- ZrTiCrN$_{3}$ (I4mm): GGA-PBEsol lowest optical-branch frequency at the BZ center (negative for an imaginary mode) 161.1 cm⁻¹
- CaFeNiSi2 (I-4m2), (100) surface, 5.8 Å film: PET-OMat-S (machine-learned potential) specific surface energy 1.57 J/m^2